Simulation summary

Task: estimate the PET-OMat-S (machine-learned potential) result for InGa5P4Sb2 in Pmm2 (remark: without LO-TO splitting).
Answer: highest zone-center phonon frequency 354 cm-1

Q: What does r²SCAN give for Sr2Nb2O7 in Cmc21 (-2.4% uniaxial strain along [001], other dimensions held)?
A: The calculated band gap is 3.1 eV.
As measured, unstrained Sr2Nb2O7 (layered perovskite, Cmc21) has a band gap of 3.9 eV.

Q: What does PBEsol give for KNiO6I in P312 (remark: doubtful: two programs disagree under PBEsol)?
A: The mean electron effective mass is 3.47 m_e.

Task: estimate the rSCAN result for zinc-blende SiGe in F-43m (+1% uniaxial strain along [001]).
Answer: volume 22 Å³/atom